DFT results

According to r2SCAN+U, Rb<sub>3</sub>PuBr<sub>6</sub> (No. 14) has a mean Bader atomic volume of rubidium of 30.3 Å3, a mean Bader atomic volume of plutonium of 21.5 Å3 and a mean Bader atomic volume of bromine of 46.1 Å3.
At the DFT (r2SCAN) level, Mg<sub>5</sub>In<sub>6</sub>Bi (No. 71) shows a volume-normalized absorption cross section of a small nanosphere in water (400–700 nm) of 5.9 μm²/μm³ and a volume-normalized absorption cross section of a small nanosphere in water (700–1350 nm) of 1.4 μm²/μm³.